Task: estimate the r2SCAN+rVV10 result for C10H6Cl6HgN2 [P-4b2].
Answer: average Bader volume of Hg 18.8 Å³, average Bader volume of C 9.8 Å³, average Bader volume of N 13.3 Å³, average Bader volume of H 5.6 Å³ and average Bader volume of Cl 31.1 Å³

Task: estimate the r²SCAN result for CaYAgGe [F-43m].
Answer: average Bader volume of Ca 13.8 Å³, average Bader volume of Y 17.4 Å³, average Bader volume of Ag 29.0 Å³ and average Bader volume of Ge 33.2 Å³